a polar o-phase (Pca21) Hf0.5Zr0.5O2 (011) film with 8 layers of metal ions and vacuum on both sides (polar axis c, Hf and Zr in alternate planes, with 3 H2O taken up on each face and 1 × (H⁺ taken off on the positive face and H⁺ added on the negative face) per 37 Å² cell) was studied in r2SCAN+rVV10 (remark: not checked against measurements), where its surface stress along the cell's 5.25 Å edge (positive if tensile) equals -0.23 N/m, its surface stress perpendicular to the cell's 5.25 Å edge (positive if tensile) equals 1.10 N/m and its magnitude of the shear surface stress along the cell's 5.25 Å edge equals 0.12 N/m.

Within ωB97M-V/SMD//B3LYP-D4, the second transition state in the aqueous cleavage of the Ge-Si bond of Ge(OH)F2-SiH3 (a cluster model of SiGe) by water (3 further explicit waters, in pure water, associative path; at this point: Ge-Si breaks and H transfer) is found to have a Ge-Si Wiberg bond order (bond to the leaving group) of 0.39, an intrinsic atomic orbital charge on the central Ge of 1.60 e and an intrinsic atomic orbital charge on the leaving Si of 0.57 e.

the gas-phase reaction Al(C2H5)I2 + HI → AlI3 + C2H6 was studied in CCSD(T)//ωB97X-D3(BJ) (remark: the same calculation in ωB97M-V missed its lab check on activation energies; its basis overbinds saddles with such heavy atoms, so the barrier is probably too low), where its activation enthalpy at 298 K (from separated reactants, singlet path) equals 16.0 kJ/mol.

Within r²SCAN, layered hexagonal ZnO with In donors on 8.33% of the cation sublattice and compensating metal-site vacancies on 4.17% of it, flat layers imposed (stress-free, one quasi-random Zn42In4O48 cell) (remark: not checked against measurements) is found to have an energy relative to the wurtzite phase of 75.6 meV per formula unit.